Simulation summary

At the DFT (r2SCAN) level, N at a vacancy of Pd near Pd on Al's site in Pd2Al3 (P-3m1) (replacing one 1a Al atom) (remark: not checked against measurements; probably only metastable against splitting into two defects) shows a formation energy referenced to interstitial N beside a vacancy on the 1an Al site of -0.30 eV.